r2SCAN+rVV10 gives amorphous Zr0.67Ta0.33O2.17 (remark: a learned potential made the glass) a mean Born charge of O of -2.55 e, a mean Born charge of Ta of 6.01 e and a mean Born charge of Zr of 5.31 e.
r2SCAN meta-GGA predicts that amorphous Ti0.54Zr0.46 (remark: a learned potential made the glass) has a ρ of 5.604 g/cm^3, a mean coordination number of 12.08, a bond length averaged over all bonds of 3.039 Å and a ΔE_form of 0.136 eV per atom.
r2SCAN+rVV10 gives amorphous Sb52Ge14S25Te9 (remark: a learned potential made the glass) a ρ of 5.192 g/cm^3, a Young's modulus E of 28.239 GPa, a mean coordination number of 2.890, a bond length averaged over all bonds of 2.679 Å and a ΔE_form of -0.016 eV per atom.
r2SCAN+rVV10 predicts that amorphous Si73Mg15Y12 oxide (remark: a learned potential made the glass) has an ε∞ of 2.48 and an εs of 6.19.